{"formula": "YInSc2N4", "sg": "P2/m", "xc": "SG4", "transverse speed of sound in a polycrystal [km/s]": 4.623, "elastic Debye temperature [K]": 660.4}
{"formula": "Ga2Cd4AgNaSe8", "sg": "Pm", "xc": "MACE-MPA-0+D3(BJ) (machine-learned potential)", "transverse speed of sound in a polycrystal [km/s]": 1.473, "elastic Debye temperature [K]": 164.4}
{"formula": "VWRhAu", "sg": "Pmmm", "xc": "r2SCAN", "transverse speed of sound in a polycrystal [km/s]": 2.882, "elastic Debye temperature [K]": 390.6}
{"formula": "In2AgCuS4", "sg": "I-4", "xc": "PBEsol", "transverse speed of sound in a polycrystal [km/s]": 2.050, "elastic Debye temperature [K]": 244.4}
{"formula": "In6PSb5", "sg": "C222", "xc": "PET-MAD-S 1.6 (machine-learned potential)", "transverse speed of sound in a polycrystal [km/s]": 1.974, "elastic Debye temperature [K]": 204.1}
{"formula": "In2Pt4CdMgBa2", "sg": "C222", "xc": "SevenNet-0 (machine-learned potential)", "transverse speed of sound in a polycrystal [km/s]": 1.258, "elastic Debye temperature [K]": 146.2}
{"formula": "Ga2Cr2YC", "sg": "P4/mmm", "xc": "HSE06", "transverse speed of sound in a polycrystal [km/s]": 3.904, "elastic Debye temperature [K]": 518.9}
{"formula": "Li4Cs2Br5Cl", "sg": "I-42m", "xc": "PBEsol", "transverse speed of sound in a polycrystal [km/s]": 1.560, "elastic Debye temperature [K]": 170.7}
{"formula": "Ca2BaI2Br4", "sg": "C2", "xc": "PET-MAD-S 1.6 (machine-learned potential)", "transverse speed of sound in a polycrystal [km/s]": 1.289, "elastic Debye temperature [K]": 127.0}
{"formula": "PbCaF4", "sg": "P4/mmm", "xc": "r2SCAN", "transverse speed of sound in a polycrystal [km/s]": 2.375, "elastic Debye temperature [K]": 318.8}
{"formula": "In3VNb2Hf6", "sg": "Cmmm", "xc": "PBEsol", "transverse speed of sound in a polycrystal [km/s]": 2.047, "elastic Debye temperature [K]": 251.6}
{"formula": "GaZnScMg", "sg": "Pmmm", "xc": "PBEsol", "transverse speed of sound in a polycrystal [km/s]": 3.049, "elastic Debye temperature [K]": 386.5}
{"formula": "Cd2SnPbGe2P2As2", "sg": "P1", "xc": "PET-OMAD-S (machine-learned potential)", "transverse speed of sound in a polycrystal [km/s]": 1.871, "elastic Debye temperature [K]": 216.7}
{"formula": "CuSrH3", "sg": "Cmc2_1", "xc": "PBEsol", "transverse speed of sound in a polycrystal [km/s]": 2.319, "elastic Debye temperature [K]": 337.3}
{"formula": "Hf2SnGeO8", "sg": "Cmmm", "xc": "PBEsol", "transverse speed of sound in a polycrystal [km/s]": 3.625, "elastic Debye temperature [K]": 532.0}
{"formula": "RbH2SI", "sg": "Pmma", "xc": "PBEsol", "transverse speed of sound in a polycrystal [km/s]": 1.046, "elastic Debye temperature [K]": 111.1}
{"formula": "KRbZnSe2", "sg": "Ima2", "xc": "PBEsol", "transverse speed of sound in a polycrystal [km/s]": 1.613, "elastic Debye temperature [K]": 172.5}
{"formula": "K2Fr4I5Br", "sg": "C2/m", "xc": "PBEsol", "transverse speed of sound in a polycrystal [km/s]": 1.033, "elastic Debye temperature [K]": 92.28}
{"formula": "In3Co3Ir3Hf2Lu", "sg": "Imm2", "xc": "PET-OMat-S (machine-learned potential)", "remark": "not the ground state", "transverse speed of sound in a polycrystal [km/s]": 2.075, "elastic Debye temperature [K]": 271.2}
{"formula": "Y3ScAl4Ge4", "sg": "Cm", "xc": "PET-MAD-S 1.6 (machine-learned potential)", "transverse speed of sound in a polycrystal [km/s]": 3.308, "elastic Debye temperature [K]": 403.9}
{"formula": "Pd3WMo2Hf6", "sg": "Cmmm", "xc": "SevenNet-l3i5 (machine-learned potential)", "transverse speed of sound in a polycrystal [km/s]": 1.442, "elastic Debye temperature [K]": 184.6}
{"formula": "CuAgO2", "sg": "Pmmm", "xc": "PBEsol", "transverse speed of sound in a polycrystal [km/s]": 1.518, "elastic Debye temperature [K]": 221.5}
{"formula": "MgSrBaAs2", "sg": "Cmc2_1", "xc": "PBEsol", "transverse speed of sound in a polycrystal [km/s]": 2.364, "elastic Debye temperature [K]": 252.4}
{"formula": "CoFe4Zr", "sg": "R3m", "xc": "EAM (force field)", "transverse speed of sound in a polycrystal [km/s]": 3.204, "elastic Debye temperature [K]": 458.6}
{"formula": "SnGeSi4", "sg": "I-4m2", "xc": "GAM", "transverse speed of sound in a polycrystal [km/s]": 3.917, "elastic Debye temperature [K]": 452.6}
{"formula": "InHg2AgTe2Se2", "sg": "Fmm2", "xc": "PBEsol", "transverse speed of sound in a polycrystal [km/s]": 1.407, "elastic Debye temperature [K]": 150.5}
{"formula": "HfAlYN2", "sg": "C2/m", "xc": "rVV10", "transverse speed of sound in a polycrystal [km/s]": 2.995, "elastic Debye temperature [K]": 409.2}
{"formula": "Al2GaScN4", "sg": "Cm", "xc": "r2SCAN", "transverse speed of sound in a polycrystal [km/s]": 4.638, "elastic Debye temperature [K]": 680.2}
{"formula": "CrPb2SbO6", "sg": "C2/m", "xc": "r2SCAN", "transverse speed of sound in a polycrystal [km/s]": 2.947, "elastic Debye temperature [K]": 422.2}
{"formula": "In2BaTe2Se2", "sg": "C2", "xc": "BEEF-vdW", "transverse speed of sound in a polycrystal [km/s]": 1.542, "elastic Debye temperature [K]": 153.5}
{"formula": "MnCs2I5Br", "sg": "I4mm", "xc": "PBEsol", "transverse speed of sound in a polycrystal [km/s]": 1.073, "elastic Debye temperature [K]": 105.8}
{"formula": "BiYNa2O4", "sg": "P2/m", "xc": "HSE06", "transverse speed of sound in a polycrystal [km/s]": 2.841, "elastic Debye temperature [K]": 386.1}